First-principles data

When tetragonal LiCuTe (space group P4/nmm) is calculated with r²SCAN+D4, the heat of formation is -0.58 eV/atom.